First-principles data

1. alpha-aluminium oxide, defect pair of substitutional N on the O site and substitutional N on the O site (N_O–N_O), charge -1, spin 1/2, about C1 symmetry, nucleus: Al with 5 O at 1.87 to 2.01 Å and 1 N at 1.98 Å, 1.98 Å from the atom with the most spin: HSE06 hybrid DFT (remark: the sign means little, as η is near 1) quadrupole coupling eQVzz/h of ²⁷Al -3.61 MHz, field-gradient asymmetry η 0.98